Calculated properties

We ran optB88-vdW//rev-vdW-DF2 on the reaction Ni(PF3)4* → Ni(PF3)3* + PF3* on Si-terminated NiSi2(111) (remark: the same calculation in rev-vdW-DF2 missed its lab check; only an estimate, as no saddle converged) and found that its activation energy (E_a) relative to the adsorbed reactant state is 1.22 eV and its transition-state energy relative to the gas-phase reactant is 0.53 eV. When solid Zn(Me)2 (P21/c molecular crystal with 4 formula units in the primitive unit cell) is calculated with rev-vdW-DF2 (remark: this method missed its lab check on differences between like compounds; probably too high, as the crystal has no thermal expansion or disorder), the sublimation entropy ΔS_sub at 298 K and 1 bar is 148 J/(mol K). We ran a collision-limit estimate on CCSD(T)//PBE0-D3(BJ) on the gas-phase reaction ZrCl3(NCO) → ZrCl3 + NCO (remark: not checked against measurements) and found that its upper bound on log10(k∞/s⁻¹) at 200 °C is -35.0, its upper bound on log10(k∞/s⁻¹) at 300 °C is -25.7 and its upper bound on log10(k∞/s⁻¹) at 400 °C is -19.1. We ran rev-vdW-DF2//r2SCAN+rVV10 on the reaction O(surface) + 2 HF(g) → 2 F(surface) + H2O(g) on α-cristobalite SiO2(101) with 4.9 F per nm², after replacing 2.5 O per nm² by 2 F each (1.63 nm² cell) (remark: not checked against measurements) and found that its mean energy of reaction for building up this coverage from zero is -0.78 eV and its mean energy change of the reaction on going from 1.8 nm⁻² to this coverage is -1.20 eV. We ran HSE06 ΔSCF on r2SCAN geometries on a vacant Ge site paired with O at an interstitial site in zinc-blende SiGe (an ordered alloy, charge 0, atom: Ge with 4 Si at 2.42 to 2.53 Å, 3.6 Å from the defect) (remark: such values missed their lab check; one k-point can split like atoms by about 0.3 eV) and found that its binding-energy shift of the Ge 2p photoemission peak from its position in the defect-free material is 0.08 eV. We ran HSE06 on r2SCAN+rVV10 geometries on La:AlN (layered hexagonal, held planar, 8.33 cat.% La, full dopant columns along [0001]) (Al44La4N48 supercell, zero stress) (remark: not checked against measurements) and found that its ΔE relative to wurtzite is 293.2 meV per formula unit. When initially clean monoclinic HfO2(-111) with 0.8 O atoms per nm² replaced by S (surface area of 1.31 nm² per cell) is calculated with RPBE//r2SCAN+rVV10, the change in vacuum level on surface modification, aligned to the potential in the slab interior is 0.25 eV. When gaseous Ga(NMe2) (name: (dimethylamido)gallium) is calculated with PBE0-D3(BJ)//ωB97X-D3(BJ) (remark: not checked against measurements), the ionization energy (adiabatic) is 7.29 eV. When N at an interstitial site in 2H-WSe2 is calculated with DD-RSH-CAM (remark: not converged with the cell's size; a lower state may be missing; this method missed its lab check), the (+/0) defect level above the top of the valence band is 0.16 eV and the donor ionization energy (+/0) is 1.35 eV. When gaseous LaCl2⁺ (singlet, cation of: lanthanum dichloride) is calculated with ωB97X-D3(BJ), the r(La-Cl) (center to ligand) is 2.485 Å and the ∠Cl–La–Cl is 110 °. We ran LAK on r2SCAN geometries on an O atom (bonded to 2 In and 2 Zn; 2.53 Å from the defect) at an O vacancy holding two H (charge +2; as one H on metal and a hydroxyl; the missing O was bonded to 2 In and 1 Ga; nearest metals Ga at 1.7 Å, In at 2.0 Å, In at 2.4 Å, Ga at 3.3 Å and Zn at 3.8 Å) in low-density amorphous structure of InGaZnO4 at 4.75 grams per cubic centimetre (remark: such values missed their lab check; a learned potential made the glass) and found that its ¹⁷O QCC (C_Q) is 3.40 MHz. We ran r2SCAN+rVV10 on the polar Pca2₁ phase of Hf0.5Zr0.5O2 with 6.25 cat.% Cr and compensating vacancies on 1.56% of O sites (fully relaxed, one Hf15Zr15Cr2O63 special quasirandom structure (SQS), single-domain, x_1 along the long axis and x_3 along P, with P referenced to fluorite) and found that its frozen-ion piezoelectric constant e33 is 0.62 C/m², its ionic contribution to the piezoelectric coefficient e33 is -2.22 C/m² and its clamped-ion elastic modulus C33 is 434 GPa.